First-principles data

Q: What does DFT-HSE06 give for monoclinic CoFeNi₁₀Pd₄ (C2/m, No. 12) (remark: doubtful: the cells may be in different spin or electronic states, so their differences needn't come from the stated change)?
A: The average DOS within approximately ±0.4 eV of the Fermi level is 0.344 states/eV per atom and the spin polarisation near the Fermi level is -40.37 %.

Task: estimate the mBEEF result for EuIr2 (Fd-3m).
Answer: average DOS within approximately ±0.4 eV of the Fermi level 2.219 states/eV per atom, spin polarisation near the Fermi level 72.39 % and highest spin moment of any atom 6.579 Bohr magnetons

Q: What does MS2 give for Ni substituting for Al in MoAl12 (Im-3) (8.33% Ni)?
A: The average DOS within approximately ±0.4 eV of the Fermi level is 0.479 states/eV per atom.

Q: What does DFT-HSE06 give for Bi incorporated on the Si sublattice in tetragonal Co₂PdSi₂ (P4/mbm, No. 127) (1 of 12 replaced)?
A: The average DOS within approximately ±0.4 eV of the Fermi level is 0.358 states/eV per atom.